* barylite (BaBe2Si2O7) (#62), at 600 K: DFT (r2SCAN) median free path ℓ of the phonons that carry heat 2.4 nm, median group velocity of heat-carrying phonons 2.5 km s⁻¹, median lifetime of heat-carrying phonons 1.2 ps
* Zn2SnGeP4 (#82), at 300 K: DFT (r2SCAN) median free path ℓ of the phonons that carry heat 430 nm, median group velocity of heat-carrying phonons 2.9 km s⁻¹, median lifetime of heat-carrying phonons 130 ps
* Ba4FeRuO8 (#65), at 300 K: r²SCAN+U median free path ℓ of the phonons that carry heat 49 nm, median group velocity of heat-carrying phonons 2.6 km s⁻¹, median lifetime of heat-carrying phonons 15 ps
* Tb2GeB2O8 (#60), at 600 K: DFT (r2SCAN) median free path ℓ of the phonons that carry heat 20 nm, median group velocity of heat-carrying phonons 2.6 km s⁻¹, median lifetime of heat-carrying phonons 7.1 ps
* CuCoO3 (#148), at 300 K: r²SCAN+U median free path ℓ of the phonons that carry heat 120 nm, median group velocity of heat-carrying phonons 4.1 km s⁻¹, median lifetime of heat-carrying phonons 24 ps
* Tb3Au3Sb4 (I-43d), at 300 K: DFT (r2SCAN) median free path ℓ of the phonons that carry heat 42 nm, median group velocity of heat-carrying phonons 1.8 km s⁻¹, median lifetime of heat-carrying phonons 26 ps
* Bi4SnTe7 (#164), at 300 K: r²SCAN+rVV10 median free path ℓ of the phonons that carry heat 22 nm, median group velocity of heat-carrying phonons 1.2 km s⁻¹, median lifetime of heat-carrying phonons 17 ps
* SrCaTi2O6 (Pmc21), at 300 K: DFT (r2SCAN) median free path ℓ of the phonons that carry heat 2.7 nm, median group velocity of heat-carrying phonons 3.2 km s⁻¹, median lifetime of heat-carrying phonons 1.4 ps
* Al4TiO8 (C2/m), at 600 K: DFT (r2SCAN) median free path ℓ of the phonons that carry heat 9.9 nm, median group velocity of heat-carrying phonons 4.9 km s⁻¹, median lifetime of heat-carrying phonons 2.3 ps
* LuSF (#166), at 600 K: DFT (r2SCAN) median free path ℓ of the phonons that carry heat 16 nm, median group velocity of heat-carrying phonons 2.2 km s⁻¹, median lifetime of heat-carrying phonons 5.9 ps
* ZrAl8C7 (#166), at 300 K: DFT (r2SCAN) median free path ℓ of the phonons that carry heat 36 nm, median group velocity of heat-carrying phonons 4.7 km s⁻¹, median lifetime of heat-carrying phonons 8.0 ps
* lanthanum oxide iodide (#129), at 600 K: r²SCAN+rVV10 median free path ℓ of the phonons that carry heat 15 nm, median group velocity of heat-carrying phonons 2.2 km s⁻¹, median lifetime of heat-carrying phonons 6.9 ps